Calculated properties

PBE+D3(BJ) gives NaLiBa2As2 (P-62m) a hole conductivity effective mass (directional harmonic mean) of 0.261 m0.
LDA predicts that Ca2OCl2 (Cmmm) has a lowest zone-center optical phonon frequency (negative if imaginary) of -70.17 cm⁻¹.